{"compound": "C sitting interstitially at the (101) twin boundary in TiSi2 (C54 structure)", "system": "one impurity atom per 0.80 nm², a being the shortest cell edge and c the longest", "method": "RPBE", "remark": "not checked against measurements", "Rice-Wang change in work of separation per solute atom, solute at its most stable site on either fracture surface (negative if embrittling) [eV]": -1.22}
{"compound": "Hf at the coincidence interface of Cu(111) with bcc Ta(110)", "system": "1 solute per 0.78 nm², 14:10 surface unit cell match, twist angle 10.2°, Ta strain 3.1% and -2.7%", "method": "RPBE", "remark": "the same calculation in r2SCAN missed its lab check; an idealized interface, with no sites tried inside the Ta; the conductor would break within itself first", "free-surface minus interface segregation energy per solute atom (Rice-Wang, negative = embrittling), with the solute on the Ta fracture surface [eV]": 1.07}
{"compound": "O in an interstitial site at the commensurate NiAl(110)/TaN(0001) interface, TaN in the WC-type structure with Ta termination", "system": "solute coverage 1 atom per 1.51 nm², 13:20 coincidence cell, 16.1° rotation, TaN strained 1.5% and -0.6%", "method": "RPBE", "remark": "the same calculation in r2SCAN missed its lab check; an idealized interface, with no sites tried inside the TaN; the conductor would break within itself first", "free-surface minus interface segregation energy per solute atom (Rice-Wang, negative = embrittling), with the solute on the TaN fracture surface [eV]": -2.59}
{"compound": "C at the Σ19 (331) symmetric tilt boundary about the [1-10] axis in fcc Cu", "system": "area per solute atom of 1.11 nm²", "method": "GGA-PBEsol", "remark": "only its sign in r2SCAN was checked against measurements", "Rice-Wang change in work of separation per solute atom, solute at its most stable site on either fracture surface (negative if embrittling) [eV]": 0.37}
{"compound": "interstitial H at the Σ5 (210)[001] symmetric tilt grain boundary in CsCl-type NiAl", "system": "one solute atom per 0.73 nm²", "method": "RPBE", "remark": "not checked against measurements", "Rice-Wang change in work of separation per solute atom, solute at its most stable site on either fracture surface (negative if embrittling) [eV]": -0.69}
{"compound": "P substituting for Si at the coincidence interface of Si-terminated CoSi2(111) with two sheets of graphene", "system": "one solute atom per 1.10 nm², matched at 3:7 surface cells, rotated by 10.9°, graphene strained by 0.1% and 0.1%", "method": "r2SCAN+rVV10", "remark": "the same calculation in r2SCAN missed its lab check; an idealized interface, with no sites tried inside the graphene", "free-surface minus interface segregation energy per solute atom (Rice-Wang, negative = embrittling), with the solute on the CoSi2 fracture surface [eV]": 0.02, "change in work of separation per unit area, solute on the CoSi2 fracture surface [J/m2]": 0.00}
{"compound": "substitutional Cl on the Sc site at the Σ5 (210)[001] symmetric tilt grain boundary in L1₂-ordered Al3Sc", "system": "area per solute atom of 1.12 nm²", "method": "RPBE", "remark": "not checked against measurements", "Rice-Wang change in work of separation per solute atom, solute at its most stable site on either fracture surface (negative if embrittling) [eV]": -2.90}
{"compound": "Zr solute at the Σ5(210)[001] STGB in bcc Mo", "system": "area per solute atom of 0.89 nm²", "method": "r²SCAN", "remark": "only its sign was checked against measurements", "Rice-Wang change in work of separation per solute atom, solute at its most stable site on either fracture surface (negative if embrittling) [eV]": -0.54, "ΔW_sep (solute at its lowest-energy fracture-surface site) [J/m2]": -0.10}
{"compound": "O at the Mo/TiN coincidence phase boundary, (110) plane of Mo against the Ti-terminated (111) plane of TiN", "system": "solute coverage 1 atom per 0.98 nm², 14:13 coincidence cell, 0.8° rotation, TiN strained 0.2% and -2.7%", "method": "GGA-PBEsol", "remark": "the same calculation in r2SCAN missed its lab check; an idealized interface, with no sites tried inside the TiN", "free-surface minus interface segregation energy per solute atom (Rice-Wang, negative = embrittling), with the solute on the Mo fracture surface [eV]": -0.92}
{"compound": "interstitial F at the coincidence interface of NiAl(110) with Si-terminated 3C-SiC(111)", "system": "one solute atom per 1.16 nm², matched at 10:14 surface cells, rotated by 10.9°, SiC strained by 1.4% and -0.6%", "method": "GGA-PBEsol", "remark": "the same calculation in r2SCAN missed its lab check; an idealized interface, with no sites tried inside the SiC", "free-surface minus interface segregation energy per solute atom (Rice-Wang, negative = embrittling), with the solute on the NiAl fracture surface [eV]": -1.17}
{"compound": "interstitial O at the coincidence interface of Al-terminated θ-CuAl2(001) with TiN(001)", "system": "solute coverage 1 atom per 0.72 nm², 1:4 coincidence cell, 0° rotation, TiN strained 0.3% and 0.3%", "method": "GGA-PBEsol", "remark": "the same calculation in r2SCAN missed its lab check; an idealized interface, with no sites tried inside the TiN", "free-surface minus interface segregation energy per solute atom (Rice-Wang, negative = embrittling), with the solute on the TiN fracture surface [eV]": 1.34}
{"compound": "O at the Σ7 (321)[-111] symmetric tilt grain boundary in fcc Ir", "system": "one solute atom per 0.83 nm²", "method": "RPBE", "remark": "only its sign in r2SCAN was checked against measurements", "effect of solute on work of separation, per solute atom, Rice-Wang (positive = cohesion-enhancing, negative = embrittling), without solute rearrangement to other surface sites [eV]": -2.46}